Computed values

DFT (r2SCAN) predicts that NbMoB2 in Pmc21 has a shortest B–B bond length of 1.86 Å, a Mo–B nearest-neighbor distance of 2.34 Å and a Nb–B nearest-neighbor distance of 2.37 Å.
r2SCAN+rVV10 gives Ga2GeBi in I-42d a Ga–Ge nearest-neighbor distance of 2.45 Å and a Ga–Bi nearest-neighbor distance of 2.75 Å.
r2SCAN+rVV10 predicts that Tl2Y2Te3S in P3m1 has an Y–S nearest-neighbor distance of 2.79 Å, an Y–Te nearest-neighbor distance of 3.05 Å, a Tl–S nearest-neighbor distance of 3.34 Å and a Tl–Te nearest-neighbor distance of 3.38 Å.
DFT (r2SCAN) predicts that KMgRhF6 in Imma has a Mg–F nearest-neighbor distance of 1.90 Å, a Rh–F nearest-neighbor distance of 1.97 Å and a K–F nearest-neighbor distance of 2.73 Å.
DFT (r2SCAN) gives ZrNb2Ru in Immm a Zr–Ru nearest-neighbor distance of 2.78 Å and a shortest Nb–Nb bond length of 2.79 Å.
DFT (r2SCAN) predicts that MgPt9In2 in P4/mmm has a Mg–Pt nearest-neighbor distance of 2.77 Å, a shortest Pt–Pt bond length of 2.77 Å and a Pt–In nearest-neighbor distance of 2.82 Å.
r2SCAN+rVV10 predicts that Y3Se4 in C2/m has an Y–Se nearest-neighbor distance of 2.81 Å.
r2SCAN+rVV10 gives C28H22Cl2N2 in P-1 a H–N nearest-neighbor distance of 1.06 Å, a C–H nearest-neighbor distance of 1.08 Å, a shortest C–C bond length of 1.35 Å and a H–Cl nearest-neighbor distance of 1.96 Å.
DFT (r2SCAN) gives Tl2BiF5 in Immm a Bi–F nearest-neighbor distance of 2.26 Å and a Tl–F nearest-neighbor distance of 2.68 Å.
DFT (r2SCAN) gives Ca2Ni2Rh in Immm a shortest Ni–Ni bond length of 2.41 Å, a Ni–Rh nearest-neighbor distance of 2.47 Å and a Ca–Ni nearest-neighbor distance of 2.93 Å.
DFT (r2SCAN) gives AlB2-type ErSi2 a shortest Si–Si bond length of 2.34 Å and an Er–Si nearest-neighbor distance of 3.05 Å.
r2SCAN+rVV10 predicts that Ca2YbSb2 in P-3m1 has a Ca–Sb nearest-neighbor distance of 3.06 Å and an Yb–Sb nearest-neighbor distance of 3.33 Å.
DFT (r2SCAN) predicts that MnCo3 in P-6m2 has a shortest Co–Co bond length of 2.44 Å and a shortest Mn–Mn bond length of 2.56 Å.
DFT (r2SCAN) gives paraelectric CsH2PO4 a H–O nearest-neighbor distance of 1.00 Å, a P–O nearest-neighbor distance of 1.50 Å and a Cs–O nearest-neighbor distance of 3.14 Å.
r2SCAN+rVV10 gives Cs4BaU3S12 in Im-3m a U–S nearest-neighbor distance of 2.40 Å, a Ba–S nearest-neighbor distance of 2.93 Å and a Cs–S nearest-neighbor distance of 3.77 Å.
DFT (r2SCAN) gives Na2GeIr2S6 in C2/m an Ir–S nearest-neighbor distance of 2.37 Å, a Ge–S nearest-neighbor distance of 2.43 Å and a Na–S nearest-neighbor distance of 2.85 Å.
DFT (r2SCAN) gives TaW14Mo in Cmmm a shortest W–W bond length of 2.73 Å, a Ta–W nearest-neighbor distance of 2.75 Å and a W–Mo nearest-neighbor distance of 2.75 Å.
DFT (r2SCAN) predicts that Y2Pd5Zn5 in Pmmm has a shortest Zn–Zn bond length of 2.58 Å, a Pd–Zn nearest-neighbor distance of 2.60 Å and an Y–Pd nearest-neighbor distance of 2.91 Å.
r2SCAN+rVV10 predicts that C6H4Cl3CsN2O3 in P21/m has an O–H nearest-neighbor distance of 0.98 Å, a N–H nearest-neighbor distance of 1.01 Å, a C–O nearest-neighbor distance of 1.26 Å, a C–N nearest-neighbor distance of 1.32 Å, a shortest C–C bond length of 1.38 Å and a C–Cl nearest-neighbor distance of 1.72 Å.
r2SCAN+rVV10 gives CsBePuSe3 in P21/m a Be–Se nearest-neighbor distance of 2.18 Å, a Pu–Se nearest-neighbor distance of 2.88 Å and a Cs–Se nearest-neighbor distance of 3.59 Å.
DFT (r2SCAN) gives CaPt2GaSn in P4/nmm a Pt–Ga nearest-neighbor distance of 2.54 Å, a Pt–Sn nearest-neighbor distance of 2.62 Å and a Ca–Pt nearest-neighbor distance of 3.29 Å.
r2SCAN+rVV10 gives RbLaSe2 in P63/mmc a La–Se nearest-neighbor distance of 3.03 Å and a Rb–Se nearest-neighbor distance of 3.47 Å.
DFT (r2SCAN) predicts that Co2GaGe in Fm-3m has a Co–Ga nearest-neighbor distance of 2.48 Å and a Co–Ge nearest-neighbor distance of 2.48 Å.
DFT (r2SCAN) gives BaSb2Xe5F22 in Fmmm a Sb–F nearest-neighbor distance of 1.89 Å, a Xe–F nearest-neighbor distance of 2.01 Å and a Ba–F nearest-neighbor distance of 2.77 Å.